Computed values

Q: What does hybrid DFT (HSE06) give for Sr3SnNb8O24 (space group P-1)?
A: The calculated electronic band gap is 3.16 eV.

Q: What does DFT (r2SCAN) give for the (230) surface plane of BeZnGe₂As₄ (space group #7)?
A: The surface energy is 0.81 J m-2.

Task: estimate the r²SCANh result for Ga₁₆RhSn₆SbO₄₀ (space group #1).
Answer: calculated E_g (with SOC) 1.60 eV, D_calc 5.89 g/cc and energy relative to competing phases 99 meV/atom

Task: estimate the hybrid DFT (HSE06) result for Pr₄O₅Te (space group #164) (remark: 4f levels left out).
Answer: calculated electronic band gap 1.71 eV